Q: What does r²SCAN+rVV10 give for tetragonal InCsCl₄ (No. 88)?
A: The mean electron mass is 0.68 electron masses.

Task: estimate the r²SCAN+rVV10 result for monoclinic CrTlP₂Se₇ (No. 5).
Answer: mean electron mass 0.89 electron masses

Q: What does r²SCAN+U+rVV10 give for trigonal MnErCsCl₆ (No. 149)?
A: The mean electron mass is 5.90 electron masses.

Task: estimate the r²SCAN+rVV10 result for hexagonal Eu₄OBr₆ (No. 186).
Answer: mean electron mass 0.33 electron masses

Q: What does r²SCAN give for orthorhombic CoGeOSe (No. 29)?
A: The mean electron mass is 3.00 electron masses.

Q: What does r²SCAN+rVV10 give for orthorhombic ordered MgTe₀.₇₅S₀.₂₅ (No. 25)?
A: The mean electron mass is 0.29 electron masses.

Task: estimate the r²SCAN+rVV10 result for tetragonal ordered Cs₀.₅Rb₁.₅Te (No. 115).
Answer: mean electron mass 0.32 electron masses

Q: What does r²SCAN give for YScW2N6 (C2/c)?
A: The mean electron mass is 1.30 electron masses.

Task: estimate the r²SCAN result for LuVO4 (P4/nbm).
Answer: mean electron mass 1.80 electron masses

Q: What does r²SCAN+rVV10 give for trigonal PuTl₂Br₆ (No. 162)?
A: The mean electron mass is 32.00 electron masses.

Q: What does r²SCAN+U give for orthorhombic NiAg₂CaF₆ (No. 59)?
A: The mean electron mass is 0.55 electron masses.

Task: estimate the r²SCAN result for trigonal NbTaMgBa₃O₉ (No. 156).
Answer: mean electron mass 1.10 electron masses